monoclinic Y<sub>4</sub>HfZrC<sub>6</sub> [C2/m, No. 12] by OFR2 (remark: doubtful: it includes the strain energy of another functional's geometry) → ΔE<sub>mix</sub> vs. P-3m1 Y<sub>2</sub>ZrC<sub>3</sub> and P-3m1 Y<sub>2</sub>HfC<sub>3</sub> 0.567 meV per atom